formula	theory	remark	thermochemical threshold energy at 0 K [eV]
gas-phase dissociative ionization e⁻ + MoCpCl(CO) → MoCpCl + CO⁺ + 2 e⁻	CCSD(T)//ωB97X-D3(BJ)	not checked against measurements; some of this molecule's thresholds have a large triples correction	15.33